polar orthorhombic (Pca21) Hf0.5Zr0.5O2 with Ta on 3.12% of the cation sites and N on 1.56% of the anion sites, stress-free, one quasi-random Zr16Hf15TaO63N cell, uniform polarization reversal with the polar and spacer layers swapping roles / r2SCAN+rVV10 (remark: another path to the same state is lower) / volume per cation site (at the transition state) 35.67 Å³ / calculated band gap (at the transition state) 4.35 eV
a-Si3N4 slab terminated by NH2 (4.3 nm⁻²) and NH (4.3 nm⁻²), reaction [C5H7O2]* + Ru(PhEt)(Et-chd) → [C5H7O2]Ru(PhEt)* + Et-chd (Ru(PhEt)(Et-chd) = (1-ethyl-1,4-cyclohexadiene)(ethylbenzene)ruthenium) at a full inhibitor layer of acetylacetone (enol) (bound by Hacac + NH2* → C5H7O2* + NH3; 3.4 per nm²), less one molecule per cell,, 1.16 nm² cell, gas at 10 Pa / transition-state theory on HSE06-D3(BJ)//r2SCAN+rVV10 (remark: not checked against measurements; its edge-sharing tetrahedra may be unusually reactive; no saddle was found; one patch of a glass that a learned potential made; the products lie above the transition state; the slab has a lower form; with estimated vibrations) / log10 of the net rate per site in s⁻¹, ignoring competing reactions (150 °C) -22.5 / log10 of the net rate per site in s⁻¹, ignoring competing reactions (250 °C) -17.3 / log10 of the net rate per site in s⁻¹, ignoring competing reactions (350 °C) -13.7
zinc oxide, N–vacancy complex (N_O–v_O), charge 0, spin 1/2, about Cs symmetry, nucleus: Zn with 3 O at 1.94 to 1.95 Å, with the most spin, mean of 2 alike / DFT-HSE06 (remark: this charge is never the stable one; the isotropic part lacks core polarization) / principal ⁶⁷Zn hyperfine value (smallest in size) 99.4 MHz / principal ⁶⁷Zn hyperfine value (middle in size) 99.6 MHz / principal ⁶⁷Zn hyperfine value (largest in size) 119 MHz
gaseous W(C6H6)(CO)3 / ωB97M-V//PBE0-D3(BJ) / ground-state spin multiplicity 1
α-quartz SiO2(10-10) with 7.6 vicinal silanols per nm², etch step (*O)3Si(OH) + HF(g) + HF(g) → (*O)3SiF + HF(g) + H2O(g) (HF replacing OH, with a second HF as the proton's relay), 1.31 nm² cell / transition-state theory on RPBE//r2SCAN+rVV10 (remark: r2SCAN+rVV10 missed its lab check on barriers; the products lie above the transition state) / log10 of the rate constant of crossing the barrier in s⁻¹ (from the adsorbed state, 25 °C) -12.9 / log10 of the rate constant of crossing the barrier in s⁻¹ (from the adsorbed state, 250 °C) -2.2 / log10 of the rate constant of crossing the barrier in s⁻¹ (from the adsorbed state, 600 °C) 3.4
amorphous mixed oxide of indium, gallium and zinc in the atomic proportions 1:3:2, O atom (bonded to 3 In and 1 Zn; 3.98 Å from the defect) at an O vacancy holding two H (charge 0; as two H on metals; the missing O was bonded to 1 In, 1 Ga and 2 Zn; nearest metals Zn at 1.7 Å, Ga at 1.9 Å, Zn at 2.3 Å, In at 2.4 Å and Zn at 3.5 Å) / DFT-r2SCAN (remark: not checked against measurements; a learned potential made the glass; with the core hole its sign may differ) / initial-state O 1s binding-energy shift (relative to its element's mean in the defect-free film) 0.14 eV / initial-state O 1s binding-energy shift (relative to the same atom without the defect) 0.04 eV
an isolated pair of neutral S and Cr atoms, lowest electronic state found, relative to the separate atoms / scalar-relativistic CCSD(T) (remark: not checked against measurements) / interaction energy (1.1 Å apart) 40.82 eV / interaction energy (1.2 Å apart) 25.62 eV / interaction energy (1.3 Å apart) 15.23 eV / interaction energy (1.4 Å apart) 8.481 eV / interaction energy (1.5 Å apart) 3.987 eV / interaction energy (1.6 Å apart) 1.128 eV
amorphous Ga-Zn-O with Ga:Zn = 2:1, Zn atom (bonded to 4 O; 3.00 Å from the defect) at an O vacancy holding one H (charge -1; as H on metal; the missing O was bonded to 3 Ga; nearest metals Ga at 1.8 Å, Ga at 2.4 Å, Ga at 2.5 Å, Ga at 2.6 Å and Zn at 3.0 Å) / DFT-r2SCAN (remark: not checked against measurements; a learned potential made the glass; metals trap two of the electrons, and in HSE06 such forms are almost never as stable as charge +1; without the cell's charged background, about 0.2 eV higher per unit of positive charge; with the core hole its sign may differ) / initial-state Zn 1s binding-energy shift (relative to its element's mean in the defect-free film) 0.02 eV / initial-state Zn 1s binding-energy shift (relative to the same atom without the defect) 0.23 eV
a free-standing (110) film of 4 cation layers cut from tetragonal (P42/nmc) HfO2, indexed on a 3.6 × 3.6 × 5.2 Å cell, with 2 H2O taken up on each face per 26 Å² cell / r2SCAN+rVV10 (remark: not checked against measurements; sensitive to the arrangement of H; the k-mesh can miss a band edge) / ionisation energy (mean of both faces) 5.87 eV / electron affinity (mean of both faces) 0.70 eV / calculated band gap (counting any surface states) 5.17 eV
reaction Al(C2H5)2(Cp)* → Al(C2H5)2* + (Cp)* on Al/Ir-terminated IrAl(110) / harmonic transition-state theory on optB88-vdW//rev-vdW-DF2 (remark: the same calculation in rev-vdW-DF2 missed its lab check on barriers) / log10 of the forward rate constant in s⁻¹ (200 °C) 8.7 / log10 of the forward rate constant in s⁻¹ (300 °C) 9.9 / log10 of the forward rate constant in s⁻¹ (400 °C) 10.7 / log10 of the backward rate constant in s⁻¹ (300 °C, per site at unit coverages) 9.9 / log10 of the reaction probability per collision from the gas (300 °C) 0.0
reaction of H3PO4 with Si(CH3)(NH2)2–NHSiH3 (model compound for SiCN) that cleaves the Si–N linkage in aqueous solution, 3 further explicit waters, etchant at 1 mol/L, associative path / ωB97M-V/C-PCM//B3LYP-D4 (remark: this method missed its lab check) / Gibbs energy of the third intermediate relative to the separated reactants (adduct, 25 °C) 6.2 kJ/mol / Gibbs energy of the fourth transition state relative to the separated reactants (2 H transfers, 25 °C) 14.3 kJ/mol / Gibbs energy of the fourth intermediate relative to the separated reactants (adduct, 25 °C) -31.5 kJ/mol / Gibbs energy of the fifth transition state relative to the separated reactants (Si-N breaks, 25 °C) -15.9 kJ/mol / Gibbs energy of the product complex relative to the separated reactants (25 °C) -77.0 kJ/mol
perovskite CaZrO3, (001) film at -3% biaxial strain, space group P21/m, pseudocubic axes a ≤ b, single domain at 0 K and fixed strain / r2SCAN+rVV10 with PBEsol's Born charges and ε∞ (remark: not checked against measurements) / permittivity between fields of ±1 MV/cm (normal to the film) 40.6 / polarization induced by 1 MV/cm (normal to the film) 3.51 μC/cm² / energy density stored at 1 MV/cm (normal to the film) 1.73 J/cm³
an O vacancy holding one H in amorphous Ga-Zn oxide (Ga:Zn = 1:1), mean over sites / HSE06 + transition-state theory with r2SCAN prefactors (remark: a learned potential made the glass; not checked against measurements) / log10 of the lowest-barrier hop's rate per second (charge +1, H moves among the metals, at 100 °C) -11.9 / log10 of the lowest-barrier hop's rate per second (charge +1, H moves among the metals, at 250 °C) -4.7 / log10 of the lowest-barrier hop's rate per second (charge +1, H moves among the metals, at 400 °C) -0.7
isolated C adatom on Al(111) / transition-state theory on RPBE (remark: the same calculation in r2SCAN+rVV10 missed its lab check on barriers; the prefactor is assumed, and may be tenfold off) / rate per path of hopping in the easiest direction (25 °C) 3000 s⁻¹ / rate per path of hopping in the easiest direction (100 °C) 280000 s⁻¹ / rate per path of hopping in the easiest direction (250 °C) 5.4e+07 s⁻¹ / rate per path of hopping in the easiest direction (400 °C) 1.1e+09 s⁻¹
one bismuth atom on an unsupported 1H-MoS2 monolayer with two neighbouring sulfur vacancies on the upper side / rev-vdW-DF2 on r2SCAN+rVV10 geometries (remark: not checked against measurements) / barrier to pass through the sheet from where it lands (from above) 6.60 eV / barrier to pass through the sheet from where it lands (from below) 4.18 eV
the reaction TaI2* → TaI* + I* on Si-terminated TaSi2(10-12) / harmonic transition-state theory on optB88-vdW//rev-vdW-DF2 (remark: the same calculation in rev-vdW-DF2 missed its lab check on barriers; the surface itself rearranges) / log10 of the forward rate constant in s⁻¹ (200 °C) 10.3 / log10 of the forward rate constant in s⁻¹ (300 °C) 10.8 / log10 of the forward rate constant in s⁻¹ (400 °C) 11.0 / log10 of the backward rate constant in s⁻¹ (300 °C, per site at unit coverages) 9.8